compound; space group; case; functional; remark; result
CoSb2-type IrN₂; -; -1.5% uniaxial strain along [100]; DFT-r2SCAN; -; "E_strained − E_unstrained 4.904 meV atom⁻¹; σ_uniaxial (tensile > 0) -11.54 GPa"
HgSn4SeTe4; I4mm; on the lattice of PbSn4SeTe4; DFT-r2SCAN; "doubtful: the cells may differ in a second way, such as a distortion that only some of them made, so their differences needn't come from the stated change; without LO-TO splitting"; highest phonon wavenumber at q = 0 (without LO–TO splitting) 145 1/cm